rhombohedral InNa₃Cl₆ (space group R3̄, no. 148), tellurium on the chlorine site, 1/18 substitution by LDA -> net spin moment of the cell 1 μB, largest spin moment on one atom 0.802 μB
Mg2SiO4 (space group Fd-3m), Zn substituting for Si, 1 in 8 by LDA+U -> net spin moment of the cell 2 μB, largest spin moment on one atom 0.269 μB
orthorhombic Cs₄H₃Br (space group Pmmm, no. 47), neutral cesium vacancy (site 1 of 3), 32 atoms per supercell by PBEsol -> net spin moment of the cell 1 μB, largest spin moment on one atom 0.130 μB
cubic Fe₄ZnMnO₈ (space group F4̄3m, no. 216), cadmium on the iron site, 1/8 substitution by r²SCAN+rVV10 -> net spin moment of the cell 44 μB, largest spin moment on one atom 4.184 μB
scheelite-type VYO₄, germanium on the vanadium site, 1/4 substitution by PBEsol -> net spin moment of the cell 1 μB, largest spin moment on one atom 0.117 μB
hexagonal CuCNS (space group P6₃mc, no. 186), bismuth on the sulfur site, 1/8 substitution by r2SCAN (remark: doubtful) -> net spin moment of the cell 0.188 μB, largest spin moment on one atom 0.021 μB
trigonal Ti₃HfSi₂C₆ (space group P3m1, no. 156), tantalum on the hafnium site, 1/4 substitution by r²SCAN+D3(BJ)-ATM -> net spin moment of the cell 1 μB, largest spin moment on one atom 0.055 μB
trigonal AlFeNaH₆ (space group P312, no. 149), neutral sodium vacancy, 72 atoms per supercell by r²SCAN+rVV10 -> net spin moment of the cell 1 μB, largest spin moment on one atom 0.145 μB
monoclinic PdSO₄ (space group C2/c, no. 15), arsenic on the oxygen site (site 2 of 2), 1/32 substitution by mTASK -> net spin moment of the cell 1.002 μB, largest spin moment on one atom 0.427 μB
tetragonal Mg₃BN₃ (space group P4/mmm, no. 123), silicon on the nitrogen site (6-fold site), 1/24 substitution by mBJ (remark: doubtful: the moment doesn't fit the electron count, so bands are partly filled on this k-mesh) -> net spin moment of the cell 1.216 μB, largest spin moment on one atom 0.288 μB
Cs2CoSiO4 (space group Cmc21), B substituting for Si, 1 in 4 by r2SCAN -> net spin moment of the cell 13 μB, largest spin moment on one atom 2.726 μB
tetragonal VLaO₄ (space group I4₁/amd, no. 141), tungsten on the vanadium site, x_W = 25% by TASK -> net spin moment of the cell 1 μB, largest spin moment on one atom 0.329 μB
wolframite-type TaScO₄, platinum on the scandium site, x_Pt = 25% by PBEsol -> net spin moment of the cell 0.969 μB, largest spin moment on one atom 0.473 μB
BaMg2MnSe4 (space group P21/m), neutral Se vacancy (next to 4 Mg), 32-atom cell by PBEsol -> net spin moment of the cell 0.003 μB, largest spin moment on one atom 3.851 μB
Sr3NiPtO6 (space group R-3c), neutral F interstitial, 44-atom cell by r2SCAN -> net spin moment of the cell 8.999 μB, largest spin moment on one atom 1.717 μB
AgSe2NbO7 (space group Cmcm), Ga substituting for Se, 1 in 8 by rVV10 -> net spin moment of the cell 1 μB, largest spin moment on one atom 0.256 μB